Computed values

According to RPBE on rescaled r2SCAN geometries, (001) cleavage with Hf replacing Mo atoms at the fracture plane in molybdenum disilicide (MoSi2) (I4/mmm) (C11b structure, 2.44 Hf per nm² or 1 per 4 primitive cells of the plane, charge-neutral cell, cleaved between atomic planes 1.33 Å apart, Si-terminated on both sides) (remark: not checked against measurements) has a change in unrelaxed cleavage energy per Hf atom with respect to the pristine crystal of -0.64 eV, a critical stress σ_c for rigid cleavage, estimated at the r²SCAN peak-stress opening of 30.7 GPa and a relative change in peak traction compared with the pure crystal, estimated at the r2SCAN peak opening of -4.7 %.